Calculated properties

| formula | space group | system | theory | calculated band gap [eV] | experiment |
|---|---|---|---|---|---|
| cubic V4MgS8(001) surface | F-43m, no. 216 | 14.6 Å slab | LDA | 0.0 | - |
| cubic Cd4Na4As3P | P-43m, no. 215 | - | LDA | 0.0 | - |
| ZrNb2Mo2 | - | (001) film, about 9 Å thick (on the ordered crystal's own axes), with W for the outermost Mo | HSE06 | 0.0 | - |
| tetragonal GaTaSc | P4/nmm, no. 129 | - | PBEsol | 0.0 | - |
| triclinic AlInCu2S3Se | P1, no. 1 | - | PBE0 | 2.7 | - |
| tetragonal Ti2La3N6(101) surface | I4/mmm, no. 139 | 7.7 Å slab | r2SCAN | 0.0 | - |
| monoclinic Sn2NbS6 | C2/m, no. 12 | isolated sheet, 1-layer | SOGGA | 0.0 | - |
| tetragonal CdCu2SiS4(100) surface | I-42m, no. 121 | 13.5 Å slab | HISS | 2.3 | bulk CdCu2SiS4 (wurtz-stannite, Pmn21): band gap = 2.45 eV (300 K, indirect) |